DFT results

r²SCAN gives a neutral vacant Al site (VAl) (site 2 of 2) in ScIn2Al2N5 in No. 8 (30 atoms per supercell) (remark: doubtful: the moment doesn't fit the electron count, so bands are partly filled on this k-mesh) a net μ_spin per cell of 2.704 Bohr magnetons and a largest local magnetic moment (spin contribution) of 0.555 Bohr magnetons.
TM gives an In substitutional on Pb (InPb) in MgPbF6 in No. 148 (substitution level 1/4) a net μ_spin per cell of 0.999 Bohr magnetons and a largest local magnetic moment (spin contribution) of 0.124 Bohr magnetons.
GGA-PBEsol predicts that a Ga substitutional on Mg (GaMg) in pseudobrookite magnesium dititanate (25% Ga doping) (remark: doubtful) has a net μ_spin per cell of 0.344 Bohr magnetons and a largest local magnetic moment (spin contribution) of 0.035 Bohr magnetons.
GGA-PBEsol predicts that a Si substitutional on P (SiP) in chalcopyrite zinc germanium phosphide in No. 122 (substitution level 1/16) (remark: doubtful) has a net μ_spin per cell of 0.201 Bohr magnetons and a largest local magnetic moment (spin contribution) of 0.043 Bohr magnetons.